Calculated properties

compound	symmetry	theory	C44 [GPa]	Poisson's ratio (Hill)	polycrystalline longitudinal sound velocity [km s⁻¹]	shear sound speed (polycrystalline) [km s⁻¹]	θD from the mean sound velocity [K]
ZnHg4Se2Te3	I-4m2	Stillinger-Weber (force field)	19.61	0.343	3.003	1.468	157.5
Ta4Nb3	I4/mmm, #139	MACE-MPA-0 (machine-learned potential)	15.33	0.438	4.008	1.332	171.3
CaSn2Se3	P-3m1, #164	MACE-MPA-0 (machine-learned potential)	33.64	0.293	3.901	2.111	231.4
Zn6TiO8	Fm-3m, #225	PBEsol	67.39	0.344	6.204	3.024	464.2